DFT results

Formula & Space group & Theory & Result \\
\hline
Co1 Ir1 La1 P2 & #119 & r2SCAN meta-GGA & electrons per atom (filled shells, La 5d) 2.2; band centre from the Fermi level (filled shells, La 5d) -3.10 eV; electrons per atom (filled shells, La 4f) 0.2; band centre from the Fermi level (filled shells, La 4f) -1.85 eV; electrons per atom (filled shells, Co 3d) 7.9; band centre from the Fermi level (filled shells, Co 3d) -2.30 eV \\
MgZnSnO4 & Imma & r2SCAN meta-GGA & shear modulus 75.5 GPa; Young's modulus 195 GPa; Poisson ratio 0.29; density 5.64 g/cm³; hydrostatic bulk modulus 154 GPa; universal anisotropy index 0.49 \\
Al2 Mg1 Pd2 Zr1 & #164 & r2SCAN meta-GGA & interband ε2 (0.5 eV) 75; interband ε2 (0.75 eV) 29; interband ε2 (1 eV) 16; interband ε2 (1.25 eV) 16; interband ε2 (1.5 eV) 17; interband ε2 (2 eV) 14 \\
As1 Rb2 Sb1 Yb2 & #99 & r2SCAN+rVV10 & band centre from the valence band top (filled shells, Sb 5s) -9.30 eV; electrons per atom (filled shells, Sb 5p) 4.1; band centre from the valence band top (filled shells, Sb 5p) -2.37 eV; electrons per atom (filled shells, As 4s) 1.5; band centre from the valence band top (filled shells, As 4s) -10.66 eV; electrons per atom (filled shells, As 4p) 4.1 \\
Mn2 Rh1 Ru1 & #123 & r2SCAN meta-GGA & width of hyperbolic range 0.00 eV; mean interband ε2 from 800 to 2500 nm 57 \\
MgMn5Br12 & C2/m & r2SCAN+U+rVV10 & mean Bader charge (Mg) 1.71 e; mean Bader charge (Mn) 1.35 e; mean Bader charge (Br) -0.71 e \\
Co2 Ga2 La1 & #139 & r2SCAN meta-GGA & colour CIELAB (L*) 78; colour CIELAB (a*) 4; colour CIELAB (b*) 10; colour CIELAB (C*) 10 \\
Bi2 O1 Sr3 & #63 & r2SCAN+rVV10 & mean Bader charge (Sr) 1.41 e; mean Bader charge (Bi) -1.36 e; mean Bader charge (O) -1.52 e \\